compound & symmetry & theory & result \\
\hline
VO$_2$F & #9 & DFT-r2SCAN & ⟨V$_{Bader}$⟩(V) 6.5 Å3; ⟨V$_{Bader}$⟩(O) 14.4 Å3; ⟨V$_{Bader}$⟩(F) 13.2 Å3 \\
Ga4SnS7 & Pc & DFT-r2SCAN & ⟨V$_{Bader}$⟩(Ga) 12.4 Å3; ⟨V$_{Bader}$⟩(Sn) 30.1 Å3; ⟨V$_{Bader}$⟩(S) 28.8 Å3 \\
Ga$_4$LiI$_5$ & #79 & r2SCAN+rVV10 & ⟨V$_{Bader}$⟩(Li) 4.5 Å3; ⟨V$_{Bader}$⟩(Ga) 24.2 Å3; ⟨V$_{Bader}$⟩(I) 45.8 Å3 \\
C$_{18}$H$_{20}$N$_6$O$_6$ & #2 & r2SCAN+rVV10 & ⟨V$_{Bader}$⟩(C) 9.9 Å3; ⟨V$_{Bader}$⟩(H) 5.2 Å3; ⟨V$_{Bader}$⟩(O) 16.9 Å3; ⟨V$_{Bader}$⟩(N) 10.8 Å3 \\